Calculated properties

Q: What does DFT (r2SCAN) give for aluminium monoxycarbide (space group P-4m2)?
A: The lowest optical phonon at the zone centre (negative if imaginary) is 310.2 cm⁻¹, the mean lattice thermal conductivity at 300 K is 52.83 W/(m K), the lattice thermal conductivity across the c axis at 300 K is 60.05 W/(m K), the lattice thermal conductivity along the c axis at 300 K is 38.39 W/(m K) and the mean lattice thermal conductivity at 300 K with a single isotope of each element is 52.95 W/(m K).

Task: estimate the PET-OMat-S (machine-learned potential) result for Nb9Fe2Ru (space group C2/m).
Answer: bulk modulus 181 GPa